Simulation summary

* IrCu4Al2 (R-3m): SevenNet-0 (machine-learned potential) (remark: without LO-TO splitting) top zone-centre optical mode 373 cm-1
* Mg3Y3Au2Cu (P-62m): PET-OMat-S (machine-learned potential) (remark: without LO-TO splitting) top zone-centre optical mode 242 cm-1
* UFe2Si2 (I4/mmm), +0.75% biaxial strain in the (001) plane: SevenNet-l3i5 (machine-learned potential) (remark: without LO-TO splitting) top zone-centre optical mode 408 cm-1
* GdAuOS (Cmme): SevenNet-0 (machine-learned potential) (remark: without LO-TO splitting) top zone-centre optical mode 452 cm-1
* TaFeRh6 (P4/mmm): SevenNet-l3i5 (machine-learned potential) (remark: without LO-TO splitting) top zone-centre optical mode 209 cm-1
* ordered GeSe0.25Te0.75 (Cm): DFT-PBEsol (remark: without LO-TO splitting) top zone-centre optical mode 180 cm-1
* TiRhCuSn (F-43m): hybrid DFT (HSE06) (remark: without LO-TO splitting) top zone-centre optical mode 218 cm-1
* Kr (P63/mmc): DFT (LDA) (remark: without LO-TO splitting) top zone-centre optical mode 65 cm-1
* C4H10Br2CuN10 (P-1), at 8 GPa: rVV10 (remark: without LO-TO splitting) top zone-centre optical mode 3301 cm-1
* MgLaScO4 (Aem2): MACE-MPA-0 (machine-learned potential) (remark: without LO-TO splitting) top zone-centre optical mode 598 cm-1
* MgCoAl4O8 (F-43m): MACE-MPA-0 (machine-learned potential) (remark: without LO-TO splitting) top zone-centre optical mode 728 cm-1
* MgPd5In2 (I4/mmm): PET-MAD-S 1.6 (machine-learned potential) (remark: without LO-TO splitting) top zone-centre optical mode 269 cm-1
* ordered Rb0.5Na0.5PbSb (P3m1): DFT-PBEsol (remark: without LO-TO splitting) top zone-centre optical mode 147 cm-1
* AsCl3 (R-3), at 3 GPa: rev-vdW-DF2 (remark: without LO-TO splitting) top zone-centre optical mode 350 cm-1
* C18H8B2N4O4 (P-1), at 1 GPa: r²SCAN+D3(BJ) (remark: without LO-TO splitting) top zone-centre optical mode 3257 cm-1
* SrMgZn2In2 (P-3m1): hybrid DFT (HSE06) (remark: without LO-TO splitting) top zone-centre optical mode 175 cm-1